Computed values

1. GaEt3 adsorbed on bare RuAl(110), coverage 1.00 per nm², reacted: split into GaC2H5 (on Al and Ru) and 2 × C2H5 (on Ru), 2 Ga-C bonds opened: rev-vdW-DF2 (remark: the same calculation in r2SCAN+rVV10 missed its lab check; other products may be lower) reactive adsorption energy from the gas (negative if exothermic) -3.36 eV
2. Ta(NMe2)5 adsorbed on α-cristobalite SiO2(101) with 4.9 single silanols per nm², coverage 0.61 per nm², reacted: TaC10H31N5 (with H from the surface, on O): HSE06-D3//r2SCAN+rVV10 (remark: the same calculation in r2SCAN+rVV10 missed its lab check; other products may be lower) reactive adsorption energy from the gas (negative if exothermic) -1.88 eV
3. Al(NMe2)3 adsorbed on amorphous Al2O3 with 7.2 OH per nm², coverage 0.90 per nm², reacted: AlC6H19N3 (with H from the surface, on Al and O): rev-vdW-DF2//r2SCAN+rVV10 (remark: not checked against measurements; one small patch, and a learned potential made the glass; counts from the monomer, though the vapour can be largely dimers; the surface is metastable, as it has a lower form; other products may be lower) reactive adsorption energy from the gas (negative if exothermic) -3.03 eV
4. SOCl$_2$ on NH-terminated TiN(111), with 1 ML NH in the next-layer N sites, coverage 1.08 per nm², reacted: split into SOCl (on Ti) and Cl (on Ti), 1 S-Cl bond opened: rev-vdW-DF2 (remark: not checked against measurements; an idealized termination; other products may be lower) reactive adsorption energy from the gas (negative if exothermic) -1.43 eV
5. acetylacetone (enol) adsorbed on bare MgO(100), coverage 0.71 per nm², reacted: split into C5H7O2 (on Mg) and H (on O), 1 O-H bond opened: RPBE-D3//r2SCAN+rVV10 (remark: other products may be lower) reactive adsorption energy from the gas (negative if exothermic) -1.30 eV
6. SF$_4$ adsorbed on silicon (100)-(2×1) with one OH and one H on every dimer, the OH groups lined up on the same side of the row, coverage 0.85 per nm², reacted: split into SF2 (unbound) and 2 × F (on Si), 2 S-F bonds opened: ωB97M-V//r2SCAN+rVV10 (remark: not checked against measurements; other products may be lower) reactive adsorption energy from the gas (negative if exothermic) -2.64 eV
7. H$_2$O adsorbed on the clean m-HfO$_2$($\bar{1}$11) surface, coverage 0.76 per nm², reacted: split into OH (on Hf) and H (on O), 1 O-H bond opened: RPBE-D3//r2SCAN+rVV10 (remark: other products may be lower) reactive adsorption energy from the gas (negative if exothermic) -1.28 eV
8. O$_3$ on clean Ni(111), coverage 1.20 per nm², reacted: split into 3 × O (on Ni), 2 O-O bonds opened: rev-vdW-DF2 (remark: the same calculation in r2SCAN+rVV10 missed its lab check; other products may be lower) reactive adsorption energy from the gas (negative if exothermic) -8.50 eV